First-principles data

According to r2SCAN+rVV10, Ag6InBr12 (silver indium bromide) (space group #148) has a mean atomic volume of 28 Å³/atom.

According to r²SCAN, intermetallic Nb2Co3Ga (space group #194) has a mean Co spin magnetic moment including the spin polarization it induces of 2.14 Bohr magnetons.

At the r2SCAN+rVV10 shifted to the HSE06 gap level, CdCsAsBr6 (space group #149) shows a photon energy at which the direct absorption coefficient reaches 1 μm⁻¹ of 4.02 eV, a theoretical excess of the optical onset over the energy gap of 0.09 eV, a photon energy at which the direct absorption coefficient reaches 10 μm⁻¹ of 4.02 eV, a direct-transition absorption coefficient α(589 nm) of 0.00 per μm and a theoretical maximum power conversion efficiency of a 0.5 μm thick solar cell from direct absorption of 0.0 %.

At the r²SCAN level, intermetallic NbRuRhGa (space group #119) shows a modulus of rigidity (G) of 92.7 GPa, a Young's modulus (Y) of 246 GPa, a Poisson's ratio (μ) of 0.33, a density of 10.3 g cm⁻³, a modulus of hydrostatic compression of 238 GPa and a universal anisotropy index A^U of 0.58.

At the r²SCAN level, intermetallic La2Pd4PtSn3 (space group #115) shows an absorption cross section per unit volume of a small sphere in water from 400 to 700 nm of 24 μm²/μm³ and an absorption cross section per unit volume of a small sphere in water from 700 to 1350 nm of 6.6 μm²/μm³.

At the r²SCAN level, FeRhSb4 (iron rhodium antimonide) (space group #2) shows a Fe-site V_zz of -5.60 ×10²¹ V/m², a η of the EFG at Fe of 0.09, a Rh-site V_zz of -3.40 ×10²¹ V/m² and a η of the EFG at Rh of 0.97.

At the r²SCAN level, intermetallic Mg3Pd2Al7 (space group #166) shows a Re(ε) at 633 nm of -14 and a dielectric loss factor ε″ at 633 nm wavelength of 29.

According to r2SCAN+rVV10, C9H13NO3 (space group #2) has a minimum hydrogen–oxygen bond distance d_min of 1.01 Å, a minimum carbon–hydrogen bond distance d_min of 1.09 Å, a minimum carbon–oxygen bond distance d_min of 1.22 Å and a minimum carbon–nitrogen bond distance d_min of 1.33 Å.